Calculated properties

KAuPuSe3 (Cmcm) / r2SCAN+rVV10 shifted to the HSE06 gap / static index of refraction (electronic only): 3.19 / electronic dielectric constant: 10.2 / refractive index at a wavelength of 589 nm: 2.27 / zero-frequency electronic birefringence Δn(0): 1.006 / Δn at 589 nm: 1.321 / direct absorption onset at α = 1 μm⁻¹: 0.83 eV
Hf2Zn2C (R-3m) / DFT-r2SCAN / volume-specific absorption cross-section σ_abs/V of a small sphere in H₂O (400–700 nm): 14 μm²/μm³ / volume-specific absorption cross-section σ_abs/V of a small sphere in H₂O (700–1350 nm): 2.6 μm²/μm³
CsK2Sb2Br9 (P-3m1) / r2SCAN+rVV10 shifted to the HSE06 gap / static index of refraction (electronic only): 2.19 / electronic dielectric constant: 4.78 / refractive index at a wavelength of 589 nm: 2.47 / zero-frequency electronic birefringence Δn(0): 0.022 / Δn at 589 nm: 0.046 / direct absorption onset at α = 1 μm⁻¹: 2.33 eV
Sm2Zn17 (R-3m) / DFT-r2SCAN / avg. Bader charge (Sm): 1.45 e / avg. Bader charge (Zn): -0.17 e
SrLaCuSe2S (Cmcm) / r2SCAN+rVV10 / occupied Se 4p band center relative to the valence band maximum: -2.16 eV / 3p orbital population per S atom (occupied states): 5.0 / occupied S 3p band center relative to the valence band maximum: -3.02 eV
Au2ZnAl6 (Immm) / DFT-r2SCAN / imaginary part of the interband dielectric function at 3 eV: 32 / imaginary part of the interband dielectric function at 5 eV: 5.5
KGeSb (R3m) / DFT-HSE06 / calculated lowest direct bandgap: 0.91 eV / calculated band gap in the presence of spin-orbit coupling: 0.75 eV / calculated SOC-corrected minimum direct gap: 0.83 eV
BaGaBi2 (C2/c) / r2SCAN+rVV10 / imaginary part of the interband dielectric function at 0.5 eV: 18 / imaginary part of the interband dielectric function at 0.75 eV: 19 / imaginary part of the interband dielectric function at 1 eV: 17 / imaginary part of the interband dielectric function at 1.25 eV: 17 / imaginary part of the interband dielectric function at 1.5 eV: 20 / imaginary part of the interband dielectric function at 2 eV: 22
chalcopyrite BeSiAs2 (I-42d) / DFT-r2SCAN / avg. Bader charge (Be): 1.57 e / avg. Bader charge (Si): 1.34 e / avg. Bader charge (As): -1.45 e
YMgPd5Si2 (P4/mmm) / DFT-r2SCAN / EFG tensor eigenvalue Vzz for Si: -1.58 ×10²¹ V/m² / quadrupole asymmetry parameter for silicon: 0.00
Sc2Rh3Au3 (Pmmm) / DFT-r2SCAN / mean imaginary dielectric constant ε₂ due to interband transitions at wavelengths of 800 to 2500 nm: 23
TiVMoRh (F-43m) / DFT-r2SCAN / volume-specific absorption cross-section σ_abs/V of a small sphere in H₂O (400–700 nm): 7.6 μm²/μm³ / volume-specific absorption cross-section σ_abs/V of a small sphere in H₂O (700–1350 nm): 2.1 μm²/μm³
Rb2Ce2TiS6 (C2/m) / r2SCAN+rVV10 / calculated E_CBM − E_VBM in the gapped spin channel: 2.02 eV
La3Mg3Pt2Cu (P-62m) / DFT-r2SCAN / reflectivity (450 nm): 45 % / reflectivity (550 nm): 62 % / reflectivity (633 nm): 64 % / reflectivity (650 nm): 65 %
LiTl3F4 (Pmn2_1) / r2SCAN with spin–orbit coupling / valence-band spin splitting: 3 meV / spin-splitting parameter α of the valence band: 0.06 eV Å / conduction band spin-splitting energy: 47 meV
VRhAl2 (P4/mmm) / DFT-r2SCAN / imaginary part of the interband dielectric function at 0.5 eV: 23 / imaginary part of the interband dielectric function at 0.75 eV: 20 / imaginary part of the interband dielectric function at 1 eV: 22 / imaginary part of the interband dielectric function at 1.25 eV: 20 / imaginary part of the interband dielectric function at 1.5 eV: 30 / imaginary part of the interband dielectric function at 2 eV: 24